Computed values

RbBBr4 (Cmcm) / r2SCAN+rVV10 shifted to the HSE06 gap / refractive index at 589 nm (along a) 1.74 / refractive index at 589 nm (along b) 1.74 / refractive index at 589 nm (along c) 1.73